rhombohedral ordered Mg0.5Zn0.5S0.5Se0.5 [R3m], (11-20) facet, slab thickness = 8.1 Å by DFT-PBE => surface energy 0.34 J/m²
monoclinic Zr4CN3 [C2/m], (010) facet, slab thickness = 8.1 Å by DFT-r2SCAN (remark: doubtful: it includes the strain energy of another functional's geometry) => surface energy 3.02 J/m²
Li5Sn2 [R-3m], (0001) surface, 19.8 Å film by DFT-PBE => surface energy 0.70 J/m²
tetragonal Pb2SnTiO6 [I4/m], (100) facet, slab thickness = 11.4 Å by DFT (LDA) (remark: doubtful: it includes the strain energy of another functional's geometry) => surface energy 1.15 J/m²
MgHf2O5 [Cmcm], (001) surface, 10.4 Å film by MACE-MPA-0 (machine-learned potential) => surface energy 1.63 J/m²
rhombohedral ZnHfSb2 [R3m], (11-20) facet, slab thickness = 4.5 Å by PET-OMat-S (machine-learned potential) => surface energy 0.21 J/m²
anatase-type tin dioxide, (001) facet, slab thickness = 10.4 Å by rigid-ion Morse (force field) => surface energy 1.45 J/m²
trigonal ordered W0.5Mo0.5N [P-3m1], (10-10) facet, slab thickness = 9.8 Å by DFT-PBE (remark: doubtful: it includes the strain energy of another functional's geometry) => surface energy 1.98 J/m²
orthorhombic TiPtSi [Pnma], (010) facet, slab thickness = 5.7 Å by PW91 (remark: doubtful: it includes the strain energy of another functional's geometry) => surface energy 2.17 J/m²
Co [Fm-3m], (001) surface, 8.8 Å film by DFT-PBEsol => surface energy 2.93 J/m²; vs experimental value: Co (Fm-3m): mean surface energy = 2.282 J/m² (high temperature, near melting point)
tetragonal VAu4 [I4/m], (110) facet, slab thickness = 13.6 Å by DFT-PBEsol => surface energy 1.43 J/m²
rhombohedral ordered Mg0.5Zn0.5Se [R-3m], (10-10) facet, slab thickness = 6.6 Å by MACE-MPA-0 (machine-learned potential) => surface energy 0.31 J/m²
tetragonal NaLuO2 [I4_1/amd], (001) facet, slab thickness = 7.5 Å by DFT-PBE => surface energy 0.82 J/m²
Rb2Se3 [Cmc21], (110) surface, 18.7 Å film by DFT-PBEsol => surface energy 0.18 J/m²
orthorhombic Ru2Ir [Immm], (100) facet, slab thickness = 6.8 Å by DFT-r2SCAN => surface energy 3.14 J/m²
SnSiC2 [P63mc], (10-10) surface, 14.5 Å film by PBE+D3(BJ) (remark: doubtful: it includes the strain energy of another functional's geometry) => surface energy 1.93 J/m²
orthorhombic ordered Zr1.5Ti0.5N [Amm2], (010) facet, slab thickness = 7.7 Å by PET-MAD-S 1.6 (machine-learned potential) => surface energy 2.38 J/m²
tetragonal YRu2Si2 [I4/mmm], (100) facet, slab thickness = 6.2 Å by DFT-r2SCAN (remark: doubtful: it includes the strain energy of another functional's geometry) => surface energy 2.38 J/m²
orthorhombic ordered Mg0.5Cd0.25Zn0.25O [Amm2], (010) facet, slab thickness = 16.0 Å by MACE-MPA-0 (machine-learned potential) => surface energy 0.87 J/m²
rhombohedral ordered In0.2Ga0.4Al0.4Sb [R3m], (11-20) facet, slab thickness = 4.5 Å by MACE-MPA-0+D3(BJ) (machine-learned potential) => surface energy 0.58 J/m²
L11 PtPd [R-3m], (11-20) facet, slab thickness = 5.5 Å by PET-OMAD-S (machine-learned potential) => surface energy 2.11 J/m²
tetragonal ordered Zr0.5Ti0.5O2 [I-4m2], (100) facet, slab thickness = 7.8 Å by DFT-PBEsol (remark: doubtful: it includes the strain energy of another functional's geometry) => surface energy 0.69 J/m²
orthorhombic magnesium germanium nitride [Pna2_1], (100) facet, slab thickness = 8.2 Å by DFT (LDA) (remark: doubtful: it includes the strain energy of another functional's geometry) => surface energy 1.95 J/m²
rhombohedral TaCu [R-3m], (11-20) facet, slab thickness = 9.8 Å by MACE-MPA-0 (machine-learned potential) => surface energy 1.83 J/m²